Calculated properties

AuRhSnS3 (space group Cmcm) by r2SCAN meta-GGA → colour CIELAB (L*) 70, colour CIELAB (a*) 2, colour CIELAB (b*) 3, colour CIELAB (C*) 4
V3Ru4Ge (space group R-3m) by r2SCAN meta-GGA → colour CIELAB (L*) 83, colour CIELAB (a*) -1, colour CIELAB (b*) 2, colour CIELAB (C*) 2
MnNiPdPt (space group Pmmm) by r2SCAN meta-GGA → colour CIELAB (L*) 81, colour CIELAB (a*) -3, colour CIELAB (b*) -3, colour CIELAB (C*) 4
Mg12InSn3 (space group P4/mmm) by r2SCAN meta-GGA → colour CIELAB (L*) 90, colour CIELAB (a*) -1, colour CIELAB (b*) 1, colour CIELAB (C*) 1
Ni2AuAl (space group P4/mmm) by r2SCAN meta-GGA → colour CIELAB (L*) 81, colour CIELAB (a*) 1, colour CIELAB (b*) 7, colour CIELAB (C*) 7
Nb4Pd4Pt3 (space group C2/m) by r2SCAN meta-GGA → colour CIELAB (L*) 79, colour CIELAB (a*) 1, colour CIELAB (b*) 0.00, colour CIELAB (C*) 1
filled skutterudite NdRu4P12 by r2SCAN meta-GGA → colour CIELAB (L*) 72, colour CIELAB (a*) 1, colour CIELAB (b*) 0.00, colour CIELAB (C*) 1
CaIn6 (space group P4/nbm) by r2SCAN meta-GGA → colour CIELAB (L*) 88, colour CIELAB (a*) -1, colour CIELAB (b*) -1, colour CIELAB (C*) 1
YPd2Si (space group Pnma) by r2SCAN meta-GGA → colour CIELAB (L*) 78, colour CIELAB (a*) -1, colour CIELAB (b*) 7, colour CIELAB (C*) 7
K2CdTl3 (space group Cm) by r2SCAN meta-GGA → colour CIELAB (L*) 77, colour CIELAB (a*) 1, colour CIELAB (b*) -6, colour CIELAB (C*) 6
ThCr2Si2-type SrPd2Sb2 (space group I4/mmm) by r2SCAN meta-GGA → colour CIELAB (L*) 72, colour CIELAB (a*) 3, colour CIELAB (b*) -1, colour CIELAB (C*) 3
Sr5MgIn4 (space group P4/mmm) by r2SCAN meta-GGA → colour CIELAB (L*) 82, colour CIELAB (a*) 0.00, colour CIELAB (b*) 1, colour CIELAB (C*) 1
LaPd2InGa2 (space group P-3m1) by r2SCAN meta-GGA → colour CIELAB (L*) 76, colour CIELAB (a*) -1, colour CIELAB (b*) 10, colour CIELAB (C*) 10
Zr2Ir2Ga (space group C2/c) by r2SCAN meta-GGA → colour CIELAB (L*) 77, colour CIELAB (a*) 3, colour CIELAB (b*) 1, colour CIELAB (C*) 3
Zr4AsP2 (space group Cmcm) by r2SCAN meta-GGA → colour CIELAB (L*) 75, colour CIELAB (a*) 1, colour CIELAB (b*) 7, colour CIELAB (C*) 7
Ni3MoTe4 (space group P-43m) by r2SCAN meta-GGA → colour CIELAB (L*) 75, colour CIELAB (a*) -1, colour CIELAB (b*) 9, colour CIELAB (C*) 9